Calculations on Ag3MnBr6Cl2 (C2/m) with r2SCAN+U+rVV10 yield a states at the Fermi level of 0.59 per eV per atom.
With r2SCAN+rVV10, we obtain for BiIn2Se4 (Imma) a states at the Fermi level of 0.24 per eV per atom.
Calculations on ScSe2S (Cmcm) with r2SCAN+rVV10 yield a states at the Fermi level of 0.14 per eV per atom.
With r2SCAN meta-GGA, we obtain for AcAsO (Cmcm) a states at the Fermi level of 0.18 per eV per atom.